Calculated properties

Task: estimate the DFT-HSE06 result for the point defect Au<sub>Al</sub> in amorphous AlN (site-averaged) (remark: this method failed its lab check in oxides; a learned potential made the glass).
Answer: transition level (0/2−) above E<sub>v</sub> 1.51 eV and transition level (0/2−) below E<sub>c</sub> 2.00 eV